DFT results

(11-20)-oriented InGaP2 surface (#156), 6.0 Å film by PBEsol+D3 (remark: doubtful: it includes the strain energy of another functional's geometry) => surface energy 0.9 J/m2